* amorphous InGaZn$_4$O$_7$ capped with amorphous HfO$_2$, O atom (bonded to 1 H at 0.97 Å and 2 Hf at 2.24 to 2.31 Å; bonded to the added H; 0.3 Å into the amorphous HfO2 from the interface) at an O vacancy with added 2 H (charge +4; 0.5 Å into the amorphous InGaZn4O7 from the interface) in a stack: HSE06 ΔSCF (remark: atoms' shifts narrowly missed their lab check; one small model of the interface; includes a wider rearrangement of the stack; an unsure alignment; atoms move off their sites; the passivant doesn't stay bonded at the defect; the defect has rebonded away from its first site) change in the same atom's O 1s binding energy on introducing the defect 2.26 eV